formula  symmetry  case  method  remark  result
ruthenium monosilicide  No. 221  in biaxial tension in (100), equal strains in the plane, free along its normal  r2SCAN  past the first instability in r2SCAN  volumetric strain under a biaxial strain of 8% 12.9 %; volumetric strain under a biaxial strain of 10% 16.3 %; volumetric strain under a biaxial strain of 12% 19.7 %; volumetric strain under a biaxial strain of 14% 22.5 %; volumetric strain under a biaxial strain of 16% 24.4 %
tungsten  No. 229  ordered alloy with scandium at a site fraction x = 1/16 on the tungsten sublattice, neutral W15Sc cell of symmetry Pm-3m, in tension along [100], other stresses relaxed  r2SCAN  -  volume change at 1% tensile strain 0.4 %; volume change at 2.5% tensile strain 1.1 %; volume change at 5% tensile strain 2.3 %; volume change at 7.5% tensile strain 3.3 %; volume change at 10% tensile strain 4.1 %; volume change at 12.5% tensile strain 4.9 %
Co  P63/mmc  in shear on (10-10) along [-12-10], other stresses relaxed  PBEsol  -  change in volume when sheared to 1.4% strain 0.0 %; change in volume when sheared to 3.5% strain 0.1 %; change in volume when sheared to 7% strain 0.3 %; change in volume when sheared to 10.5% strain 0.6 %; change in volume when sheared to 12.2% strain 0.8 %; change in volume when sheared to 14% strain 1.0 %
NiAl3  Pnma  cementite-type structure, axes c < a < b, in shear on (010) along [001], other stresses relaxed  r2SCAN  -  change in volume when sheared to 1.4% strain 0.0 %; change in volume when sheared to 3.5% strain 0.0 %; change in volume when sheared to 7% strain 0.2 %; change in volume when sheared to 10.5% strain 0.6 %; change in volume when sheared to 14% strain 1.1 %; change in volume when sheared to 15.8% strain 1.4 %